Calculated properties

water-solvated [Ni(S<sub>2</sub>O<sub>3</sub>)(H<sub>2</sub>O)<sub>5</sub>] complex, octahedral, triplet, ligand bound by 1 S; ligand, in any protonation state: thiosulfate by ωB97M-V/SMD//B3LYP-D4 with no outer waters → WBI(Ni–S_ligand) 0.32, minimum nickel–water Wiberg bond index 0.14, maximum Ni–OH₂ Wiberg bond index 0.17